First-principles data

Crystal, System, Method, Remark, Result
clean Rh(111), "ordered monolayer of the carboxylic acid C7HF5O2 (R-COOH → RCOO* + ½ H2, R = pentafluorophenyl), surface density 2.68 molecules per nm², 1 in each cell", r2SCAN+rVV10 on rev-vdW-DF2 geometries, this kind of calculation missed its lab check; such changes were mostly too negative, work function change upon coating 0.10 eV
Al-terminated NiAl(100) slab carrying adsorbed Ni(CH3N(CH2)CH2CH2N(CH3)CH3), -, rev-vdW-DF2, this method missed its lab check, formation energy w.r.t. Ni(s) + CH4(g) + NH3(g) + H2(g) 3.32 eV
the reaction OCCH2CC(O)O* → CCH2CC(O)O* + O* on Ir(100), -, harmonic transition-state theory on rev-vdW-DF2, this method missed its lab check on barriers, log10 of the forward rate coefficient in s⁻¹ at 200 °C 1.8; log10 of the forward rate coefficient in s⁻¹ at 300 °C 3.6; log10 of the forward rate coefficient in s⁻¹ at 400 °C 4.8; log10 of the reverse reaction rate per site in s⁻¹ at unit coverages and 300 °C 3.4
"hydroxylated α-Al2O3(0001), with 15.3 bridging OH per nm²", "band of the Mo-O stretch of O bonded to Al and Mo (one mode per cell) at the reacting site before the step O-MoCl4* + H2O → O-MoCl3(OH)* + HCl (earlier: MoCl5 binds at O-H and loses Cl as HCl), 1.4 nm² cell", rev-vdW-DF2, not checked against measurements, IR band intensity per simulation cell (electric field along the surface normal) 100 km/mol